Q: What does PET-OMAD-S (machine-learned potential) give for Zn5SeTe4 (I-4)?
A: The GH is 23.36 GPa, the Young's modulus (Voigt–Reuss–Hill average) is 60.69 GPa, the C11 is 76.30 GPa, the C12 is 34.17 GPa, the C13 is 40.51 GPa and the C33 is 69.86 GPa.

Q: What does MACE-MPA-0 (machine-learned potential) give for Cr4Mg (I4/m)?
A: The GH is 60.28 GPa, the Young's modulus (Voigt–Reuss–Hill average) is 155.9 GPa, the C11 is 195.9 GPa, the C12 is 81.55 GPa, the C13 is 78.94 GPa and the C33 is 270.1 GPa.